Simulation summary

- MnWSb7(BF4)7F36(111) surface (Cmm2): r²SCAN+rVV10 surface energy 0.14 J/m2
- CaAlSiN3 (Cc), (001) surface: r2SCAN (remark: may be polar) surface energy 2.30 J/m2
- Y5ZrN6(11-22) surface (P63/mmc): r2SCAN surface energy 2.13 J/m2
- NiAs-type IrSn(20-21) surface: r2SCAN surface energy 1.55 J/m2
- Cu6GaO8(110) surface (Immm): r²SCAN+U+rVV10 (remark: may be polar) surface energy 0.98 J/m2
- Ca3ScAlSiS8(111) surface (Pc): r2SCAN surface energy 0.65 J/m2
- LaCuSb2 (P4/nmm), (103) surface: r2SCAN surface energy 0.78 J/m2
- ZnBeSe2(320) surface (Pna21): r2SCAN surface energy 0.42 J/m2
- Hf5Au10Zn3In2(105) surface (I4/mmm): r2SCAN surface energy 1.28 J/m2
- RbInO2 (Pbca), (010) surface: r2SCAN surface energy 0.92 J/m2
- Heusler ScPd2Sn(110) surface (Fm-3m): r2SCAN surface energy 1.21 J/m2
- Mn2Co2Al(110) surface (I4/mmm): r2SCAN surface energy 2.09 J/m2